Computed values

crystal; space group; system; theory; remark; result
reaction Mo((CH3)3CN)2Cl2(g) + 5 HCOOH(g) → Mo(s) + 2 CH3CN(g) + 9 HCHO(g) + 2 HCl(g) + H2O(g); -; -; RPBE//rev-vdW-DF2; this method missed its lab check, putting depositions too far uphill; "electronic reaction energy 10.78 eV; reaction free energy with each gas at 1 bar (200 °C) 3.69 eV; reaction free energy with each gas at 1 bar (300 °C) 2.45 eV; reaction free energy with each gas at 1 bar (400 °C) 1.21 eV"
cubic Ni (nickel); Fm-3m; in shear on (111) along [11-2], other stresses relaxed; PBEsol; -; "strain energy (at 15.8% shear strain) 44.1 meV/atom; strain energy (at 17.5% shear strain) 50.9 meV/atom"
Si(110), with one H on each top Si atom, after replacing 0.8 H per nm² by F; -; reaction H(surface) + HF(g) → F(surface) + H2(g), 1.25 nm² cell; RPBE//r2SCAN+rVV10; r2SCAN+rVV10 missed its lab check on metals; mean reaction energy (from zero up to this coverage) -0.84 eV
penetration of atomic oxygen into the silicon-terminated (011) surface of IrSi; -; axes b < a < c, 1.3 O atoms/nm², from its most stable site on the surface to that up to 2.15 Å deep; rev-vdW-DF2; not checked against measurements; "overall barrier (without zero-point energy) 2.63 eV; zero-point correction to the barrier -0.01 eV; rate prefactor (300 °C) 4.1e+12 s⁻¹"
an isolated pair of neutral Cr and As atoms; -; lowest electronic state found, positive if the As end is positive; scalar-relativistic r2SCAN; -; "dipole moment (0.6 Å apart) -0.83 D; dipole moment (0.7 Å apart) -0.30 D; dipole moment (0.8 Å apart) 0.52 D; dipole moment (0.9 Å apart) 0.83 D; dipole moment (1 Å apart) 0.17 D; dipole moment (1.1 Å apart) 0.58 D"
Ru(0001) with one top-layer Ru atom replaced by Mg; -; -; RPBE on rescaled rev-vdW-DF2 geometries; the same calculation in rev-vdW-DF2 missed its lab check on pure metals; "substitution energy (Mg taken from solid Mg, Ru returned to solid Ru) -0.89 eV; segregation energy (from the like site 4.2 Å deep, negative if this site is favored) -1.50 eV"
amorphous InGaZnO4 with a low mass density of 4.75 g cm⁻³; -; O atom (bonded to 1 In and 2 Ga at 1.84 to 2.11 Å) (the lower in coupling of 2 such), defect-free, quenched sample 5; r2SCAN with semicore states; "such values missed their lab check; a learned potential made the glass"; quadrupole coupling C_Q of ¹⁷O 5.09 MHz
wurtzite InN; P63mc; P on N's site, neutral, averaged over directions; PBEsol (partly with r2SCAN force constants) + T-matrix and Boltzmann transport; "the same calculation in r2SCAN missed its lab check; the host's gap nearly or wholly closes in this functional"; "lattice thermal conductivity at 300 K (1e17 defects/cm³) 112 W/(m K); lattice thermal conductivity at 300 K (1e18 defects/cm³) 111 W/(m K); lattice thermal conductivity at 300 K (1e19 defects/cm³) 101 W/(m K); lattice thermal conductivity at 300 K (1e20 defects/cm³) 65.0 W/(m K); lattice thermal conductivity at 300 K (1e21 defects/cm³) 27.4 W/(m K)"